| Crystal | Space group | Functional | Lowest optical phonon at the zone centre (negative if imaginary) [cm⁻¹] | Resistivity from phonons at 300 K (in the basal plane) [μΩ cm] | Resistivity from phonons at 300 K (along c) [μΩ cm] | Electron-phonon coupling constant λ | Electrons' mean free path at 300 K [nm] |
|---|---|---|---|---|---|---|---|
| Pt5Pd3 | R-3m | GGA-PBEsol | 98.03 | 9.566 | 9.938 | 0.404 | 5.783 |